Calculated properties

Crystal  Case  Theory  Remark  Result
surface reaction cyclo[CH(O)CH2CH2CHCHCH2CH2CH](ads) → cod(ads) + O(ads) on Ir(211)  cod: 1,5-cyclooctadiene  harmonic transition-state theory on r2SCAN+rVV10//rev-vdW-DF2  the same calculation in rev-vdW-DF2 missed its lab check on barriers  log10 kf(200 °C) in s⁻¹ 3.4; log10 kf(300 °C) in s⁻¹ 5.2; log10 kf(400 °C) in s⁻¹ 6.5; base-10 logarithm of the per-site reverse rate constant in s⁻¹ at 300 °C and unit coverages -4.8
elementary step NH3* → NH2* + H* on the Al-terminated (110) surface of γ-TiAl  -  harmonic transition-state theory on optB88-vdW//rev-vdW-DF2  the same calculation in rev-vdW-DF2 missed its lab check on barriers  log10 kf(200 °C) in s⁻¹ 4.5; log10 kf(300 °C) in s⁻¹ 5.8; log10 kf(400 °C) in s⁻¹ 6.7; base-10 logarithm of the per-site reverse rate constant in s⁻¹ at 300 °C and unit coverages -0.4; log10 of the probability of reaction per surface impingement from the gas at 300 °C -2.3
the reaction (CH3)2NNH2* → CH3N(CH2)NH2* + H* on Mo(110) precovered with 1.8 CH2CHCHCH2 per nm²  1.12 nm² cell  harmonic transition-state theory on RPBE//rev-vdW-DF2  may be too fast, as any rise to the separated fragments isn't counted  log10 kf(200 °C) in s⁻¹ 9.0; log10 kf(300 °C) in s⁻¹ 9.6; log10 kf(400 °C) in s⁻¹ 10.1
reaction AlCpCl* → AlCl* + (Cp)* on Al/Sc-terminated Al3Sc(111)  -  harmonic transition-state theory on r2SCAN+rVV10//rev-vdW-DF2  the same calculation in rev-vdW-DF2 missed its lab check on barriers  log10 kf(200 °C) in s⁻¹ 8.7; log10 kf(300 °C) in s⁻¹ 9.3; log10 kf(400 °C) in s⁻¹ 9.7; base-10 logarithm of the per-site reverse rate constant in s⁻¹ at 300 °C and unit coverages 3.5
the reaction RhCl(PF3)2* → Rh(PF3)2* + Cl* on Rh(211)  -  harmonic transition-state theory on r2SCAN+rVV10//rev-vdW-DF2  the same calculation in rev-vdW-DF2 missed its lab check on barriers; a bond is so stretched that an adsorbate may be little more than its pieces; it probably has a faster way to split; the slab's lower magnetic state isn't used  log10 kf(200 °C) in s⁻¹ 11.5; log10 kf(300 °C) in s⁻¹ 11.7; log10 kf(400 °C) in s⁻¹ 11.8
ring opening of adsorbed cyclo[CCHCHCHCH] to adsorbed CHCHCHCHC on the mixed Al/Ir-terminated IrAl(110) surface  -  harmonic transition-state theory on r2SCAN+rVV10//rev-vdW-DF2  the same calculation in rev-vdW-DF2 missed its lab check on barriers  log10 kf(200 °C) in s⁻¹ 5.0; log10 kf(300 °C) in s⁻¹ 6.4; log10 kf(400 °C) in s⁻¹ 7.3; log10(k_−1/s⁻¹), reverse step, T = 300 °C 7.8
TiCl* + H* → Ti* + HCl* on Al3Ti (110), Al-terminated surface  -  harmonic transition-state theory on optB88-vdW//rev-vdW-DF2  the same calculation in rev-vdW-DF2 missed its lab check on barriers; a lower minimum lies just before the saddle  200 °C forward rate constant per site at unit coverages, log10(k/s⁻¹) -11.0; 300 °C forward rate constant per site at unit coverages, log10(k/s⁻¹) -6.7; 400 °C forward rate constant per site at unit coverages, log10(k/s⁻¹) -3.7
H scission step BHOC(CH3)(CHC(CH3)(O))* → BOC(CH3)(CHC(CH3)(O))* + H* on the (111) facet of Cu  -  harmonic transition-state theory on RPBE//rev-vdW-DF2  -  log10 kf(200 °C) in s⁻¹ 12.1; log10 kf(300 °C) in s⁻¹ 12.4; log10 kf(400 °C) in s⁻¹ 12.5; base-10 logarithm of the per-site reverse rate constant in s⁻¹ at 300 °C and unit coverages 9.3